| compound | space group | case | theory | result |
|---|---|---|---|---|
| Sr₃Zn₃Al | P1̄, no. 2 | neutral Zn-on-Sr antisite (7-fold site), cell size N_atoms = 28 | PBEsol | DOS near E_F (about ±0.4 eV) 0.673 states/eV per atom |
| Co₃Cu₃S₈ | R3̄m, no. 166 | neutral S vacancy defect (next to 2 Co and 2 Cu), 28-atom simulation cell, with respect to the elemental phases | r²SCAN | energy of formation 1.4 eV |